DFT results

1. Li₄Nb₂Ni₃O₁₆Pb₃ in P1, #1: r²SCAN+U volume 12 Å³ per atom